Computed values

Q: What does SevenNet-0 (machine-learned potential) give for Pb2Cu2ScCa [P-3m1, no. 164] (biaxial ε_∥ = +1%, (0001) plane)?
A: The lowest zone-center optical phonon frequency (negative if imaginary) is 47.79 cm-1.

Task: estimate the PET-MAD-S 1.6 (machine-learned potential) result for PbGe4C [P3m1, no. 156] (lattice fixed to that of SnGe4C) (remark: without LO-TO splitting).
Answer: top zone-centre optical mode 620 cm-1

Q: What does DFT (LDA) give for Hg2Cd2Se2STe [Pm, no. 6]?
A: The Debye temperature (elastic) is 160.2 K.

Task: estimate the DFT-r2SCAN result for Ni3InSi2 [P6/mmm].
Answer: volume per atom 13.8 Å^3/atom

Task: estimate the DFT-PBEsol result for Ru2TiHf [Fm-3m, no. 225] (biaxial ε_∥ = -1.2%, (001) plane).
Answer: volume per atom 15.1 Å^3/atom

Q: What does DFT-HSE06 give for Ca2Pt2Ga [Immm]?
A: The theoretical E_gap is 0.00 eV.

Task: estimate the PBE0-1/3 result for Cu4SiGeS4Te2 [Cm, no. 8] (remark: doubtful: it includes the strain energy of another functional's geometry).
Answer: mixing energy relative to Cu2GeS2Te and Cu2SiS2Te in the Imm2 structure 0.245 meV/atom

Task: estimate the DFT-PBEsol result for Sn2Ca2SbP [P4mm, no. 99].
Answer: second-order elastic constant C33 74.01 GPa, second-order elastic constant C44 16.39 GPa, direction-averaged Drude plasma frequency 4.122 eV, in-plane Drude plasma frequency 4.896 eV, Drude plasma frequency for light polarized along c 1.742 eV and directionally averaged resistivity–mean free path product 26.54 10⁻¹⁶ Ω m²